{"compound": "freestanding (101)-oriented HfO₂ thin film 8 cation layers thick, cut from the ferroelectric orthorhombic Pca2_1 phase", "system": "polar axis along c, 3 H₂O adsorbed on each surface and 1 H⁺ transferred from the positive to the negative surface per 36 Å² cell", "method": "r2SCAN+rVV10", "remark": "not checked against measurements", "surface excess stress parallel to the cell edge of length 5.01 Å (positive values indicate tension) [N/m]": -0.51, "surface stress perpendicular to the 5.01 Å cell edge (tensile positive) [N/m]": 0.40, "abs. shear surface stress (along the 5.01 Å cell axis) [N/m]": 0.56}